Crystal  Case  Method  Remark  Result
S-doped InN (P63mc, 6.25% of N sites substituted, 2.0×10²¹ cm⁻³)  neutral dopants in a periodic supercell, undoped r2SCAN lattice parameters  r²SCAN  not checked against measurements  change in Fermi level penetration into the conduction band caused by the spin–orbit interaction (undoped host, rigid-band model, matched electron concentration) -0.002 eV
heavily magnesium-doped germanium (Fd-3m, 3.12% of sites substituted, 1.4×10²¹ cm⁻³)  periodic array of neutral dopants, at the undoped r2SCAN lattice, conduction band edge taken at L  r²SCAN  not checked against measurements  spin-orbit correction to the Fermi level's depth below the valence band maximum of the undoped host with rigid bands at the same hole density 0.094 eV
F-43m ZnTe containing 2.8×10²⁰ cm⁻³ of Na_Zn defects (1.56% of Zn sites)  ordered neutral dopants, lattice constants fixed at pristine r2SCAN+rVV10 values  r²SCAN  not checked against measurements  spin-orbit correction to the Fermi level's depth below the valence band maximum of the undoped host with rigid bands at the same hole density 0.095 eV
AlAs (F-43m) with C on 1.56% of the As sites (3.4×10²⁰ cm⁻³)  periodic array of neutral dopants, at the undoped r2SCAN lattice  r²SCAN  not checked against measurements  spin-orbit correction to the Fermi level's depth below the valence band maximum of the undoped host with rigid bands at the same hole density 0.065 eV
In-site-doped In2O3 (Ia-3) with [Ti]/([Ti] + [In]) = 1.56% (4.8×10²⁰ cm⁻³)  neutral periodic dopants (6 O neighbours), undoped r2SCAN lattice, 2 site symmetry  r²SCAN  not checked against measurements; another form is close in energy, and other methods may prefer it  change in Fermi level penetration into the conduction band caused by the spin–orbit interaction (undoped host, rigid-band model, matched electron concentration) -0.001 eV
F-43m InSb containing 9.0×10²⁰ cm⁻³ of Sn_In defects (6.25% of In sites)  ordered neutral dopants, lattice constants fixed at pristine r2SCAN+rVV10 values  r²SCAN  not checked against measurements  change in Fermi level penetration into the conduction band caused by the spin–orbit interaction (undoped host, rigid-band model, matched electron concentration) -0.127 eV
Zn2SnO4 (P4122) with W at 1.5×10²¹ cm⁻³ on 6.25% of Zn sites  neutral periodic dopants (6 O neighbours), undoped r2SCAN lattice, 2 site symmetry  r²SCAN  not checked against measurements  change in Fermi level penetration into the conduction band caused by the spin–orbit interaction (undoped host, rigid-band model, matched electron concentration) 0.000 eV
Br-substituted In2O3 (Ia-3, 4.17% of the O sublattice, dopant concentration 1.9×10²¹ cm⁻³)  neutral dopants in a periodic supercell, undoped r2SCAN lattice parameters  r²SCAN  not checked against measurements  change in Fermi level penetration into the conduction band caused by the spin–orbit interaction (undoped host, rigid-band model, matched electron concentration) -0.002 eV
Te-doped InAlP2 (P4̅m2), 1.56% Te_P, 3.4×10²⁰ cm⁻³  ordered alloy, neutral dopants in a periodic supercell, undoped r2SCAN lattice parameters  r²SCAN  not checked against measurements  change in Fermi level penetration into the conduction band caused by the spin–orbit interaction (undoped host, rigid-band model, matched electron concentration) 0.023 eV
F-43m CdTe containing 4.5×10²⁰ cm⁻³ of Sb_Te defects (3.12% of Te sites)  ordered neutral dopants, lattice constants fixed at pristine r2SCAN+rVV10 values  r²SCAN  not checked against measurements  spin-orbit correction to the Fermi level's depth below the valence band maximum of the undoped host with rigid bands at the same hole density 0.107 eV